{"formula": "tetragonal Ag3 Pd1 Ti4", "sg": "P4/mmm", "case": "with the lattice vectors of Sc4PdAg3", "xc": "MS2", "density of states within about 0.2 eV of the Fermi level [states/eV per atom]": 0.864, "spin polarisation near the Fermi level [%]": 8.05, "largest spin moment on one atom [μB]": 1.122}